Calculated properties

Calculations on Nb [Im-3m, No. 229] with DFT-PBE yield a density of electronic states g(E) within roughly 0.4 eV on either side of the Fermi level of 1.417 states/eV per atom. Calculations on pyrite-type PdSb2 with WC (remark: doubtful: it includes the strain energy of another functional's geometry) yield a formation energy of -0.36 eV per atom. Calculations on a (11-20)-oriented surface of GaTaC2 [R3m, No. 160] (3.4 Å film) with DFT-PBEsol yield a computed direct band gap of 0.839 eV. With DFT (r2SCAN), we obtain for Al2Ga2MgZnO8 [Imm2, No. 44] a volume of 9.9 A^3/atom.